{"compound": "pristine W(110)", "system": "I atom (bonded to 3 W of the surface) of reacted TiI4 (split into I3Ti (on W) and I (on W)), coverage 0.88 per nm²", "method": "r²SCAN ΔSCF on r²SCAN+rVV10 geometries", "remark": "its lab check passed, but had no case like this; other products may be lower", "E_B(I 3d5/2) (E_F = 0, calibrated to one experimental line) [eV]": 620.44}
{"compound": "cubic elemental silver", "space_group": "#225", "system": "substitutional Sn solute on the Ag site at a coherent (111) twin boundary, relative to its site in the bulk", "method": "PBEsol on rescaled r²SCAN geometries (VASP)", "remark": "not checked against measurements", "relative energy of the site with local hexagonal stacking at a distance of 0.0 Å from the middle of the fault [eV]": -0.037, "site energy at 2.4 Å from the fault center (cubic stacking) [eV]": -0.020}
{"compound": "monoclinic zirconium dioxide", "system": "complex formed by substitutional Ge on the Zr site and substitutional Si on the Zr site, charge -1, spin 1/2, about C1 symmetry, nucleus: O with 1 Ge at 1.82 Å and 2 Zr at 2.11 to 2.18 Å, 1.82 Å from the atom with the most spin", "method": "DD-PBE0 on HSE06 geometries", "remark": "this charge is never the stable one", "isotropic hyperfine interaction with the oxygen-17 nucleus [MHz]": -46.6, "uniaxial hyperfine constant b of the oxygen-17 nucleus (A∥ = a + 2b) [MHz]": -10.6, "oxygen-17 quadrupole coupling constant (QCC) [MHz]": -4.80, "site spin magnetisation (Voronoi-cell integration) [electrons]": 0.063}
{"compound": "4H-SiC", "space_group": "P63mc", "system": "Mg on Si's site next to P on Si's site, 4H polytype, charge 0, spin 1/2, on the quasi-cubic site of Si and the quasi-cubic site of Si, about C1 symmetry, nucleus: Si with 4 C at 1.85 to 1.91 Å, 1.85 Å from the atom with the most spin", "method": "PBEsol on HSE06 geometries", "remark": "the isotropic part lacks core polarization", "isotropic ²⁹Si hyperfine parameter A_iso [MHz]": 17.3, "axial spin-dipolar term b of the ²⁹Si A-tensor (A∥ = a_iso + 2b) [MHz]": 0.22}
{"compound": "zinc blende GaN with Ca on 12.5% of the cation sites and Ge on 12.5% of the cation sites", "system": "stress-free, one quasi-random Ga36Ca6Ge6N48 cell", "method": "HSE06 on r²SCAN+rVV10 geometries", "remark": "this method missed its lab check", "computed band gap (counting any defect levels) [eV]": 2.36}
{"compound": "platinum at the coincidence-lattice interface of molybdenum (110) with the (0001) face of β-phase Si3N4", "system": "one solute atom per 1.05 nm², matched at 15:2 surface cells, rotated by 19.5°, Si3N4 strained by 3.6% and 1.5%", "method": "GGA-PBEsol", "remark": "the same calculation in r2SCAN missed its lab check; an idealized interface, with no sites tried inside the Si3N4; the fracture surfaces are metastable; the parted face has a broken bond, near which the guest sits; includes a transfer of charge that parted faces wouldn't have", "change in Griffith work of interfacial separation per solute atom (Rice-Wang, negative if embrittling), solute on the Si3N4 fracture surface [eV]": 0.98}
{"compound": "α-cristobalite SiO2(101) with 2.4 OSiMe3 and 2.4 OH per nm²", "system": "N atom (in a molecule with no bond to the surface; bonded to 2 H and N) of intact adsorbed N2H4, coverage 0.61 per nm²", "method": "HSE06 ΔSCF on r²SCAN+rVV10 geometries", "remark": "its lab check passed, but had no case like this; one of several forms of this termination", "N 1s core ionization energy (relative to the vacuum level of the surface with no adsorbate, calibrated using one experimental peak) [eV]": 404.70}
{"compound": "distorted, bare (100) slab of cubic TaN", "system": "surface N atom (bonded to 4 Ta, and to B of the adsorbate; 0.2 Å above the adsorbate-free surface's top heavy atom) beside intact adsorbed BCl3, coverage 0.65 per nm²", "method": "PBEsol ΔSCF on r²SCAN+rVV10 geometries", "remark": "its lab check passed, but had no case like this; the thin slab distorts; the surface is metastable, as it has a lower form; the slab is probably too thin, so it may be 0.4 eV off; a bond of the surface opens", "E_B(N 1s) (E_F = 0, calibrated to one experimental line) [eV]": 398.40, "N 1s BE shift from the substrate signal [eV]": -0.23}
{"compound": "bare Al(111)", "system": "ordered monolayer of the phosphonic acid C4H11O3P (R-PO(OH)2 → RPO3* + H2, R = butyl), 3.63 molecules per nm², 1 per cell", "method": "rev-vdW-DF2", "remark": "not checked against measurements; a thicker slab binds a little more weakly", "ΔE_rxn per molecule (vs uncoated surface + gas, negative if favourable) [eV]": -3.47, "areal reaction energy ΔE/A (uncoated surface and gas as reference, ΔE < 0 favorable) [eV/nm²]": -12.6}
{"compound": "Si(100)-(2×1):I with one I on each dimer atom", "system": "etch step (*Si)2(*SiI)SiI + Br(g) → (*Si)2SiIBr + *SiI• (Br• breaking the Si-Si dimer bond), 1.18 nm² cell", "method": "HSE06-D3(BJ)//r²SCAN+rVV10", "remark": "this method missed its lab check on barriers; includes the strain of a crowded layer; semilocal DFT tends to lower or remove radicals' barriers; without the halogen atom's spin-orbit coupling", "energy of the transition state relative to the isolated reactants [eV]": 0.22}
{"compound": "beta-gallium(III) oxide", "system": "substitutional Cd on the Ga site, charge 0, spin 1/2, on the Ga site with 6 O at a mean 2.00 Å, about C1 symmetry, nucleus: O with 2 Ga at 1.81 to 1.90 Å and 1 Cd at 2.17 Å, 3.42 Å from the atom with the most spin", "method": "r²SCAN on HSE06 geometries", "remark": "in a test radical the isotropic part was over 25% off the all-electron value", "isotropic hyperfine interaction with the oxygen-17 nucleus [MHz]": -7.93, "uniaxial hyperfine constant b of the oxygen-17 nucleus (A∥ = a + 2b) [MHz]": -11.8}
{"compound": "monoclinic BiSbTe3", "space_group": "#10", "system": "Zn at an interstitial site, an ordered alloy", "method": "DD-RSH-CAM", "remark": "a further charge may be stable; a lower state may be missing; this method missed its lab check", "most positive stable charge [e]": 2, "lowest value of q among the stable charge states [e]": 0.00}
{"compound": "tetragonal hafnium orthosilicate", "space_group": "#141", "system": "complex formed by substitutional La on the Hf site and H at an interstitial site, charge 0, C1 symmetry, local vibrational mode: the highest of 4, mainly a stretch of O-H", "method": "r²SCAN", "mode kinetic energy fraction on the defect H": 0.94, "fraction of the mode's kinetic energy on one O atom 0.99 Å from the defect H atom": 0.06, "vibration angle of the defect's H atom with respect to the c-axis [deg]": 86}
{"compound": "Al2O3 on GaN(0001)", "system": "added F atom (bonded to 1 Al at 1.82 Å and 1 Ga at 1.91 Å with an angle of 137°; 0.8 Å into the amorphous Al2O3 from the interface at the Ga face (0001) of GaN) at an O vacancy with added 2 F (charge 0; 0.7 Å into the amorphous Al2O3 from the interface at the Ga face (0001) of GaN) in a stack", "method": "r²SCAN ΔSCF on HSE06 geometries", "remark": "atoms' shifts narrowly missed their lab check; one small model of the interface; the glass has partly ordered", "F 1s line position on the binding-energy scale (GaN VBM at zero, calibrated to one measured line) [eV]": 684.25}
{"compound": "gas-phase dissociative electron attachment e⁻ + PMe2(NEtMe) → PMe(NEtMe) + CH3⁻", "method": "ωB97M-V//ωB97X-D3(BJ)", "remark": "not checked against measurements", "reaction threshold energy from thermochemistry at 0 K [eV]": 2.94}
{"compound": "exit-channel complex of the gas-phase Ta(CH3)2F3 + Al(CH3)3 → Ta(CH3)3F2 + Al(CH3)2F ligand exchange", "system": "singlet", "method": "PBE0-D3(BJ)//ωB97X-D3(BJ)", "remark": "not checked against measurements", "relative enthalpy at 298 K (vs. separated reactants) [kJ/mol]": -107.1}